First-principles data

Within r2SCAN meta-GGA, AuO₂ (I4₁/amd) (remark: doubtful: it includes the strain energy of another functional's geometry) is found to have a ΔEf of 0.24 eV atom⁻¹.
HfZr₂TaN₄ (P3m1) was studied in PET-OMAD-S (machine-learned potential), where its ΔEf equals -1.78 eV atom⁻¹.
KCs₃BrICl₂ (P4/mmm) was studied in DFT-LDA, where its ΔEf equals -2.23 eV atom⁻¹.
SnHf₂SiO₈ (Pm) was studied in r2SCAN meta-GGA, where its ΔEf equals -3.04 eV atom⁻¹.
NaAgN₂O₄ (Cm) was studied in SevenNet-l3i5+D3(BJ) (machine-learned potential) (remark: doubtful: it relaxed to a cell whose proportions differ from the given one's by over 8%), where its ΔEf equals -0.57 eV atom⁻¹.
Within MACE-MPA-0 (machine-learned potential), Ti2CSi (Pmmn) is found to have a ΔEf of -0.59 eV atom⁻¹.
Within DFT-LDA, CuSbF2Br2 (Pmn21) (remark: doubtful: it includes the strain energy of another functional's geometry) is found to have a ΔEf of -1.29 eV atom⁻¹.
BaAl2ZrO6 (P4/mmm) was studied in GGA-PBEsol, where its ΔEf equals -3.02 eV atom⁻¹.
K₃SbO₃ (I4̄3m) was studied in SevenNet-l3i5 (machine-learned potential), where its ΔEf equals -1.55 eV atom⁻¹.
CeCu₂Ge₂ (I4/mmm) was studied in SCAN (remark: doubtful: it includes the strain energy of another functional's geometry), where its ΔEf equals -0.59 eV atom⁻¹.
NiCoSi (Pnma) was studied in GGA-PBE, where its ΔEf equals -0.50 eV atom⁻¹.
Within vdW-DF2, Sb₂GaAs₃ (Imm2) (remark: doubtful: it includes the strain energy of another functional's geometry) is found to have a ΔEf of 0.24 eV atom⁻¹.
RuIrO4 (Cmmm) was studied in MACE-MPA-0 (machine-learned potential), where its ΔEf equals -1.06 eV atom⁻¹.
Mg₂Pb₄S₅Se (P3m1) was studied in GGA-PBEsol (remark: doubtful: it includes the strain energy of another functional's geometry), where its ΔEf equals -0.63 eV atom⁻¹.
Y₆ScGaN₈ (C2/m) was studied in PET-OMat-S (machine-learned potential), where its ΔEf equals -1.53 eV atom⁻¹.
Within GGA-PBE, TiTa (P6̄m2) (remark: doubtful: it includes the strain energy of another functional's geometry) is found to have a ΔEf of 0.16 eV atom⁻¹.